Calculations on a nanosheet of Ta2PdS6 with PBE yield a calculated E_gap of 0.00 eV.

With PBE, we obtain for Sc2YInN4 in #25 a unit cell dimension a of 3.819 Å, a length of lattice vector b of 4.694 Å and a c of 6.644 Å.

With r²SCAN, we obtain for ordered AgAsS1.5Te0.5Se in #8 a density of states within about 0.4 eV of the Fermi energy of 0.283 states/eV per atom.

With r²SCAN, we obtain for the (11-20) surface of rhombohedral Al4C3 in R-3m (6.6 Å film) a VBM depth below vacuum of 4.87 eV.